compound & space group & case & theory & result \\
\hline
rhombohedral Cl6 In1 Ti1 Tl2 & R-3 & I-on-Cl substitution (ICl), 1 out of 18 & r²SCAN & lattice constant a 7.938 Å; lattice constant c 16.70 Å; mean distance from the doped site to its nearest neighbour 2.940 Å; change in volume per atom 3.087 % \\
trigonal As1 Hf1 P1 Ti1 & P-3m1 & (11-20)-oriented surface, 3.6 Å thick & PBEsol & surface energy 1.44 J/m² \\
tetragonal Ag1 In5 & I4/mcm & Cd-on-In substitution (CdIn) (9-fold site), 1 out of 20 & r²SCAN & density of states within about 0.4 eV of the Fermi level 0.336 states/eV per atom \\
monoclinic Sb5 Sc1 Se3 Te6 & Cm & - & rVV10 & formation energy -0.38 eV per atom \\